{"compound": "Ag4O3", "space_group": "I4_1/amd, tetragonal", "system": "non-spin-polarized", "method": "r2SCAN", "volume per atom [Å3/atom]": 16.1}